DFT results

| compound | space group | system | theory | remark | result |
|---|---|---|---|---|---|
| MgZnO₂ | #31 | +1.6% biaxial strain in (001), no Poisson relaxation | AM05 | - | strain energy Es 5.500 meV/atom; avg. in-plane stress (+ = tension) 4.442 GPa |
| Ni₂AuSn | #63 | +2.4% biaxial strain in (001), no Poisson relaxation | GGA-PBEsol | doubtful | strain energy Es 16.78 meV/atom |
| 3R-CuRhO₂ | - | +0.8% [11̄00] uniaxial strain | PET-OMAD-S (machine-learned potential) | - | strain energy Es 0.280 meV/atom; uniaxial normal stress (compression negative) 0.962 GPa |
| InGa3As4 | Amm2 | +3% biaxial strain in the (001) plane | GFN1-xTB (tight binding) | - | strain energy Es 9.584 meV/atom; avg. in-plane stress (+ = tension) 2.041 GPa |
| hexagonal-diamond germanium | #194 | biaxially strained by -1.2% in the (0001) plane | GGA-PBE | - | strain energy Es 3.179 meV/atom; avg. in-plane stress (+ = tension) -1.864 GPa |
| Na3ClI2 | P-3m1 | -1.5% biaxial strain in the (0001) plane | PBE+D3 | - | strain energy Es 1.718 meV/atom; avg. in-plane stress (+ = tension) -0.566 GPa |
| Pb₅STe₄ | #139 | biaxially strained by +0.75% in the (001) plane | GFN1-xTB (tight binding) | - | strain energy Es 2.566 meV/atom; avg. in-plane stress (+ = tension) 1.882 GPa |
| CsLaNF | #160 | +3% [112̄0] uniaxial strain | GGA-PBE | - | strain energy Es 4.442 meV/atom; uniaxial normal stress (compression negative) 2.088 GPa |